{"formula": "ScHfGe4", "sg": "Amm2", "case": "compare: mixture", "xc": "RPBE", "Eg (RPBE) [eV]": 0.00}
{"formula": "ScHf3N4", "sg": "Pm-3m", "case": "compare: mixture", "xc": "RPBE", "Eg (RPBE) [eV]": 0.00}
{"formula": "Ni4Al", "sg": "I4/m", "case": "compare: mixture", "xc": "RPBE", "Eg (RPBE) [eV]": 0.00}